Simulation summary

r2SCAN+rVV10 gives Li2HgSnTe4 in I-42m an interband spacing to the next-higher band at the electron band edge of 1.71 eV, a minimum splitting between the top two valence bands near the VBM of 0.00 eV, a hole effective mass in the lightest direction of 0.55 m_0, an effective hole mass mh* along the direction of largest mass of 0.72 m_0, an energy separation between the VBM and the opposite-spin valence band edge of 0.00 eV and a splitting between the top two valence bands at the VBM of 0.00 eV.

DFT (r2SCAN) gives ThNF in No. 166 a B0 of 147 GPa.

DFT (r2SCAN) predicts that the potassium iridium silicide KIrSi in No. 129 has an electrical resistivity of a square nanowire 8 nm wide at 300 K (r2SCAN) of 55.6 μΩ·cm.

r2SCAN+rVV10 predicts that the (10-12) surface of cinnabar-type HgSe in No. 154 has a surface energy σ of 0.4 J m⁻².